Computed values

Cu2O(100) with 5.6 bridging OH per nm² (a model of copper's native oxide), reaction O-H* + Hf(NO3)4 → O-Hf(NO3)3* + HNO3, 1.43 nm² cell by optB88-vdW//r²SCAN+rVV10 (remark: not checked against measurements) → reaction energy (from the separated reactants to the adsorbed products) -1.27 eV, reaction energy (from the separated reactants to the separated products) -0.79 eV, desorption energy of the gaseous product 0.47 eV
gaseous Co(acac)3, name: tris(acetylacetonato)cobalt by r²SCAN-D4//ωB97X-D3(BJ) (remark: not checked against measurements) → vertical ionization energy 7.03 eV, adiabatic ionization energy 7.14 eV, vertical electron affinity 0.35 eV, adiabatic electron affinity 1.33 eV, anion vertical detachment energy 2.66 eV
scandium trialuminide (Al3Sc) (Pm-3m), free-standing (100) slab, 1.02 nm thick,, 5 atomic layers, both faces Al-terminated, with 6 H atoms/nm² adsorbed in an ordered layer on the top face, 300 K, current along [010] by r²SCAN (remark: not checked against measurements) → ballistic conductance per width (Fermi level shifted by -0.2 eV) 6.32 G₀/nm, ballistic conductance per width (Fermi level shifted by -0.1 eV) 7.45 G₀/nm, ballistic conductance per width (Fermi level shifted by +0.1 eV) 7.58 G₀/nm, ballistic conductance per width (Fermi level shifted by +0.2 eV) 7.38 G₀/nm
reaction Ru(EtCp)2(g) + SiCl4(g) + H2(g) → RuSi(s) + 2 cyclo[C(CHCH3)CHCHCHCH](g) + 4 HCl(g) by optB88-vdW//rev-vdW-DF2 (remark: this method missed its lab check, putting depositions too far uphill) → electronic reaction energy 4.43 eV, reaction free energy with each gas at 1 bar (200 °C) 1.69 eV, reaction free energy with each gas at 1 bar (300 °C) 1.19 eV, reaction free energy with each gas at 1 bar (400 °C) 0.68 eV
protolytic elimination of CH3CHCH2 from Co(CH2CHCH2)(CO)3 + HCOOH to form Co(HCOO)(CO)3 in the gas phase by CCSD(T)//ωB97X-D3(BJ) (remark: the same calculation in ωB97M-V missed its lab check on transition metals' reaction enthalpies; a large T1 diagnostic) → reaction enthalpy at 298 K 37.3 kJ/mol
molybdenum (Mo) (Im-3m), free-standing (111) slab, 1.82 nm thick,, 20 atomic layers, 300 K, current along [10-1] by PBEsol + non-self-consistent spin-orbit coupling on rescaled r²SCAN geometries (remark: not checked against measurements) → ballistic conductance per width 9.27 G₀/nm, ballistic conductance per cross-sectional area 0.398 ×10¹⁵ S/m², ratio to the bulk's ballistic conductance per area 0.325, ratio to the bulk's conductivity (at the same constant relaxation time) 0.132
B2 OsTi by r²SCAN + Boltzmann transport with electron-phonon scattering (remark: this method missed its lab check) → phonon-limited resistivity at 295 K 4.26 μΩ cm, electron mean free path at 295 K, as ρλ over the phonon-limited resistivity 51.5 nm
amorphous In-Zn mixed oxide with a molar In-to-Zn ratio of 1:2, H atom (of a hydroxyl; nearest O at 0.986 and 1.85 Å; its O has Zn at 1.98 Å (which has 4 O), Zn at 2.10 Å (5 O), Zn at 2.14 Å (5 O)) at interstitial H (charge -1; as a hydroxyl; nearest metals Zn at 2.3 Å, Zn at 2.6 Å, Zn at 2.6 Å, Zn at 2.6 Å and Zn at 2.7 Å) by LAK on r²SCAN geometries (remark: such values missed their lab check, which had only other elements; a learned potential made the glass; it may ionize in a larger cell; metals trap two of the electrons, and in HSE06 such forms are almost never as stable as charge +1) → quadrupole coupling C_Q of ²H 0.231 MHz, field-gradient asymmetry η 0.03
zirconium mononitride (ZrN) (Fm-3m), in shear on (001) along [110], other stresses relaxed by RPBE → true shear stress (at 1.4% shear strain) 1.62 GPa, true shear stress (at 3.5% shear strain) 4.07 GPa, true shear stress (at 7% shear strain) 8.26 GPa, true shear stress (at 10.5% shear strain) 12.6 GPa, true shear stress (at 14% shear strain) 16.8 GPa, true shear stress (at 17.5% shear strain) 20.6 GPa
tBuCOOH adsorbed on hydroxylated α-Al2O3(0001), with 15.3 bridging OH per nm², coverage 0.73 per nm², intact by HSE06-D3//r²SCAN+rVV10 (remark: not checked against measurements) → adsorption energy (negative if bound) -1.11 eV
amorphous InGaZnO4 with a low mass density of 5.24 g cm⁻³, O atom (bonded to 2 In and 2 Zn; 3.02 Å from the defect) at an O vacancy holding one H (charge +1; as H on metal; the missing O was bonded to 2 In and 1 Zn; nearest metals In at 2.0 Å, In at 2.1 Å, Zn at 2.2 Å, Zn at 3.1 Å and Ga at 3.2 Å) by r²SCAN (remark: not checked against measurements; a learned potential made the glass; without the cell's charged background, about 0.2 eV higher per unit of positive charge; with the core hole its sign may differ) → initial-state O 1s binding-energy shift (relative to its element's mean in the defect-free film) -0.09 eV, initial-state O 1s binding-energy shift (relative to the same atom without the defect) 0.01 eV
dissociative attachment process e + AlCl(NH2)2 → Cl⁻ + Al(NH2)2 in the gas phase by B2GP-PLYP-D3(BJ)//ωB97X-D3(BJ) (remark: not checked against measurements) → thermochemical threshold energy at 0 K 1.68 eV
amorphous SiO2 with 4.1 OH per nm², (1-ethyl-1,4-cyclohexadiene)(ethylbenzene)ruthenium adsorbed on a full inhibitor layer of (dimethylamino)trimethylsilane (bound by SiMe3(NMe2) + H* → SiC3H9* + C2H7N; 2.8 per nm²), 1.45 nm² cell by ωB97M-V//r²SCAN+rVV10 (remark: not checked against measurements; crowded by its periodic images; one patch of a glass that a learned potential made; the slab has a lower form) → molecular adsorption energy (negative if bound) -0.75 eV
hexagonal gallium(III) nitride, F(N), charge +2, atom: N with 4 Ga at 1.89 to 1.97 Å, 3.2 Å from the defect by HSE06 ΔSCF on r²SCAN geometries (remark: such values missed their lab check) → core-level N 1s binding-energy shift (relative to the perfect crystal) 0.98 eV
gas-phase reaction Ge(NMe2)2(OH)2 → Ge(NMe2)2(OH) + OH by a collision-limit estimate on r²SCAN-D4//PBE0-D3(BJ) (remark: not checked against measurements) → log10 of an upper bound on the high-pressure rate constant in s⁻¹ (200 °C) -25.7, log10 of an upper bound on the high-pressure rate constant in s⁻¹ (300 °C) -17.9, log10 of an upper bound on the high-pressure rate constant in s⁻¹ (400 °C) -12.5
exchange reaction SiCl(CH3)3(g) + BH3(g) → SiHCl(CH3)2(g) + BH2CH3(g) by PBE0-D3(BJ)//ωB97X-D3(BJ) (remark: not checked against measurements) → reaction enthalpy at 298 K -6.3 kJ/mol
β-Si3N4(0001) with 6.0 NH2 and 6.0 NH per nm², reaction N-SiH(NMe2)2* + H → N-SiH(NMe2)(NMeCH2)* + H2 (hydrogen abstraction by a radical; following N-H* + SiH(NMe2)3 → N-SiH(NMe2)2* + HNMe2; the grafted Si is bonded to one NH of the surface), 1.50 nm² cell by r²SCAN+rVV10 (remark: not checked against measurements) → activation barrier (from the adsorbed state) 0.00 eV, transition-state energy (relative to the separated reactants) -0.11 eV, reverse barrier (from the adsorbed products) 0.54 eV, overall barrier (largest rise from any state to a later one, desorption included) 0.03 eV
BN (F-43m), Be on B's site, charge -1, no free-carrier scattering by r²SCAN + T-matrix and Boltzmann transport (remark: this method missed its lab check on dopants that give free carriers; the defect's scattering is probably a little low) → threshold defect concentration (lowering the lattice thermal conductivity at 300 K by 10%) 6.8e+19 cm⁻³
As DB with one Al, one Ga and one In back bond near the Al2O3/As-terminated In0.5Ga0.5As(001) interface, 1.1 Å into the In0.5Ga0.5As from interface 1, the upper As-terminated (001) face of In0.5Ga0.5As against Al2O3, total charge 0, reaction: As• + H2 → As-H + H by LC-ωPBE (remark: one path at one site in one model; the released atom ends up bonded, not free; more than one step, with one saddle converged; not checked against measurements) → forward barrier 1.09 eV, reverse barrier 1.68 eV
the gas-phase dissociative electron attachment e⁻ + ZrCpBr → ZrBr + Cp⁻ by r²SCAN-D4//ωB97X-D3(BJ) (remark: not checked against measurements; a ground state's spin is unsure) → thermochemical threshold energy at 0 K 3.07 eV
slab model of the orthorhombic Pca21 ZrO2 (011) surface (free-standing, 8 cation layers), polar axis c, 1×2 cell, with 1 × (O²⁻ added on the positive face and O²⁻ taken off on the negative face) per 76 Å² cell by r²SCAN+rVV10 (remark: not checked against measurements) → change from the bulk in the spacing between cation layers 7 and 8 (counted from the polarization's positive face) -9.9 %
Ni(dmap)2 + H → Ni(CH3N(CH3)CHCH(CH3)O)(dmap) + H2 abstraction channel in the gas phase, dmap: 1-dimethylamino-2-propoxide by transition-state theory with Eckart tunneling on r²SCAN-D4//ωB97X-D3(BJ) (remark: not checked against measurements; spin-contaminated) → log10 of the rate constant in cm³ molecule⁻¹ s⁻¹ (100 °C, high-pressure limit) -10.1, log10 of the rate constant in cm³ molecule⁻¹ s⁻¹ (200 °C, high-pressure limit) -10.1, log10 of the rate constant in cm³ molecule⁻¹ s⁻¹ (300 °C, high-pressure limit) -10.1, log10 of the rate constant in cm³ molecule⁻¹ s⁻¹ (400 °C, high-pressure limit) -10.1
a single Ru adatom on Ni(111) by RPBE → distance to the nearest Ni atom (at the easiest hop's saddle) 2.30 Å, height above the clean surface's outermost atom (at the easiest hop's saddle) 1.80 Å, Bader charge (at the easiest hop's saddle) 0.05 e, magnitude of its Hirshfeld spin moment (at the easiest hop's saddle) 2.42 μB
amorphous In-Ga-Zn-O (In:Ga:Zn = 1:1:4), Zn atom (neighbours O at 1.94, 1.96, 1.96 and 2.03 Å; nearest metal Zn at 2.64 Å; 3.41 Å from the defect) at an O vacancy (charge +1; the missing O was bonded to 1 Ga and 2 Zn; nearest metals Ga at 1.7 Å, Zn at 1.9 Å, Zn at 2.8 Å, Ga at 3.3 Å and Zn at 3.4 Å) by HSE06 on r²SCAN geometries (remark: not checked against measurements; a learned potential made the glass; the isotropic part lacks core polarization; this form is never the stable one in HSE06) → isotropic ⁶⁷Zn hyperfine coupling -8.2 MHz, principal ⁶⁷Zn hyperfine value (smallest in size) -8.1 MHz, principal ⁶⁷Zn hyperfine value (middle in size) -8.2 MHz, principal ⁶⁷Zn hyperfine value (largest in size) -8.4 MHz
amorphous In2O3, nearest metal to an H on metal at an O vacancy holding two H (charge +2) by r²SCAN ΔSCF (remark: not checked against measurements; a learned potential made the glass) → scatter (1σ) of the core-level In 3d binding-energy shift (over 4 sites where that is In) 0.17 eV
a-WO3 surface (4.1 OH nm⁻²) representing the native oxide of tungsten, reaction butanal → C4H7O* + H* (by C-H scission), 1.46 nm² cell, gas at 10 Pa by transition-state theory on HSE06-D3(BJ)//r²SCAN+rVV10 (remark: r2SCAN+rVV10 missed its lab check on sticking probabilities; a higher saddle may lie on the way; an unconfirmed saddle; its electronic state is in doubt; one patch of a glass that a learned potential made; the product can fall back, so it assumes a further step that takes 1 s; with estimated vibrations) → log10 of the net rate per site in s⁻¹, ignoring competing reactions (150 °C) -19.2, log10 of the net rate per site in s⁻¹, ignoring competing reactions (250 °C) -15.8, log10 of the net rate per site in s⁻¹, ignoring competing reactions (350 °C) -13.5, log10 of the net rate per site in s⁻¹, ignoring competing reactions (450 °C) -11.9
AlMo3 (Pm-3n), F diffusing interstitially by r²SCAN + harmonic transition-state theory (remark: not checked against measurements) → log10 of the diffusivity in m²/s (100 °C) -12.3, log10 of the diffusivity in m²/s (400 °C) -9.8, log10 of the diffusivity in m²/s (800 °C) -8.8, activation energy of diffusion (Arrhenius slope at 400 °C) 0.40 eV, log10 of the diffusion prefactor D0 in m²/s (400 °C) -6.9
amorphous In-Ga-Zn-O (In:Ga:Zn = 2:1:3), In atom (neighbours O at 2.07, 2.08, 2.15, 2.18 and 2.25 Å; nearest metal Zn at 2.97 Å; 4.83 Å from the defect) at an O vacancy (charge +1; the missing O was bonded to 1 In and 2 Zn; nearest metals Zn at 1.6 Å, In at 2.0 Å, Zn at 2.5 Å, Zn at 3.3 Å and Zn at 3.4 Å) by LAK on r²SCAN geometries (remark: not checked against measurements; a learned potential made the glass; the structure isn't a minimum in HSE06; it may ionize in a larger cell; the isotropic part lacks core polarization; this form is never the stable one in HSE06) → isotropic ¹¹⁵In hyperfine coupling 70.9 MHz, principal ¹¹⁵In hyperfine value (smallest in size) 69.6 MHz, principal ¹¹⁵In hyperfine value (middle in size) 69.7 MHz, principal ¹¹⁵In hyperfine value (largest in size) 73.4 MHz
gaseous CrI3 by PBE0-D3(BJ) → Cr-I distance (centre to ligand) 2.485 Å, intrinsic atomic orbital charge on the central Cr 0.93 e, Bader charge on the central Cr 1.18 e
(110) facet of MgF2, ligand transfer F* + SiCl2(CH3)2 → Cl* + SiFCl(CH3)2, which hands Cl to a top Mg atom (originally bonded to 5 F), 1.58 nm² cell by rev-vdW-DF2//r²SCAN+rVV10 (remark: not checked against measurements; the ligand ends on another atom) → reaction energy (from the separated reactants to the separated products) -0.01 eV, desorption energy of the gaseous product 0.67 eV
LaH2(OH)⁻(g) → LaH2(g) + OH⁻(g) by ωB97M-V//ωB97X-D3(BJ) (remark: not checked against measurements) → dissociation energy at 0 K 4.35 eV
polar orthorhombic ZrO2 containing Ce on 6.25% of the cation sites in a planar arrangement, adjacent cation planes normal to the b axis being filled in turn, stress-free, Zr30Ce2O64 cell, uniform polarization reversal with the polar and spacer layers swapping roles by HSE06 on r²SCAN+rVV10 geometries → theoretical band gap (at the transition state) 4.2 eV